Simulation summary

Formula & Symmetry & Case & Method & Remark & Result \\
\hline
KCdAs & P4/nmm & - & r2SCAN & - & bulk elastic modulus 30 GPa \\
PtIn & P63/mmc & - & revTPSS & - & magnetic moment 0.00 μB/atom \\
Fe$_{3}$Ga$_{2}$Ge$_{4}$ & Cmcm & spin-unpolarized & r2SCAN & - & computed bandgap 0.00 eV \\
ordered Cd$_{0.8}$Zn$_{0.2}$S & R3m & - & r2SCAN+U, scaled to measurement & - & photoluminescence (PL) emission energy of divalent manganese from r2SCAN with a Hubbard U correction 2.25 eV \\
tetragonal TlInSe2 & I4/mcm & neutral In vacancy, In-rich & r2SCAN+rVV10 & - & E$_{form}$ 3.33 eV \\
Ni7O8 & Fm-3m & - & r2SCAN & - & G-modulus 95 GPa; Young's modulus E 244 GPa \\
InTa$_{3}$O$_{9}$ & C2/c & - & a search for surface states (r2SCAN) & - & computed band gap narrowing due to unoccupied surface states 1.13 eV; computed in-gap extent of occupied surface states above the bulk VBM 0.10 eV; computed portion of the bandgap spanned by surface states 1.23 eV \\
Pt5Al3 & Pbam & - & r2SCAN & - & bulk elastic modulus 221 GPa \\
Mg2ZnAs2 & P3m1 & - & r2SCAN+rVV10 & - & hydrogenic donor ionization energy E$_{D}$ 5.9 meV; a$_{B}$* of a hydrogen-like donor 49.2 Å; total (electronic + ionic) dielectric constant ε$_{0}$ for screening of a point charge 24.3 \\
Sr$_{2}$Zn$_{2}$As$_{3}$ & C2/m & - & HSE06 & - & computed minimum direct band gap 0.74 eV \\
ordered Hf$_{0.5}$Ti$_{0.5}$O$_{2}$ & P-1 & - & DD-r2SCANH with spin-orbit coupling & - & DD-r²SCANH E$_{g}$(min. direct) − E$_{g}$(fundamental) 0.12 eV \\
CeMg$_{2}$Ni$_{9}$(10-11) slab & R-3m & - & RPBE & - & ΔE_O (RPBE) -1.55 eV; RPBE adsorption energy of OH -1.32 eV; E$_{ads}$(O) − E$_{ads}$(OH) (RPBE) -0.23 eV \\
Cu$_{24}$RhTi$_{3}$Mo$_{4}$Se$_{32}$ & I-42m & - & r2SCAN & - & G-modulus 19 GPa; Young's modulus E 48 GPa \\
UFeZn$_{2}$(110) slab & P2$_{1}$/m & - & r2SCAN & - & surface energy σ 1.58 J/m2 \\
Li$_{2}$In$_{2}$SiS$_{6}$ & Cc & - & the study of doping limits (r2SCAN, against HSE06's band edges) & - & depth of the n-type pinning level below the bottom of the conduction band 0.33 eV; Fermi-level limit for hole doping, measured upward from the top of the valence band 0.93 eV \\
Na$_{3}$W$_{2}$N$_{5}$(120) slab & I4$_{1}$ & - & r2SCAN & - & surface energy σ 1.11 J/m2 \\
Ni7Pt & Fm-3m & (111) surface & r2SCAN & - & surface energy σ 1.99 J/m2 \\
chalcopyrite LiGaTe$_{2}$(110) slab & - & - & band alignment in G0W0 (on r2SCAN's bands) & about 0.3 eV less on a face of like energy & ionization energy (G0W0) 6.52 eV; electron affinity from one-shot GW 3.57 eV; depth of the G₀W₀ valence band maximum below the water oxidation level at pH 7 1.27 eV \\
Mg4Mn5Te3O18 & P-1 & - & HSE06 & - & largest atom-resolved magnetic moment 4.19 μ_B; saturation magnetic polarisation J$_{s}$ 0.00 T; magnetic energy difference ΔE = E$_{other}$ − E$_{FM}$ (lowest-energy other order) -13 meV per magnetic atom \\
Ta$_{3}$Al$_{2}$Si$_{4}$(201) slab & C2 & - & r2SCAN & - & surface energy σ 2.18 J/m2 \\
Ag$_{4}$CdGe$_{2}$S$_{7}$ & Cc & - & r2SCAN & - & E$_{form}$ of the lowest-energy stoichiometric antisite pair 0.01 eV \\
stannite Cu$_{2}$ZnSnS$_{4}$ & - & - & r2SCANh & - & magnetic moment 0.00 μB/atom \\
Ca$_{3}$(BO$_{3}$)$_{2}$(10-14) slab & R-3c & - & r2SCAN & - & surface energy σ 0.83 J/m2 \\
Y$_{4}$GeS$_{3}$(01-18) slab & R-3m & - & r2SCAN & - & adsorption energy of the undissociated NH$_{3}$ molecule with the r²SCAN meta-GGA -0.97 eV \\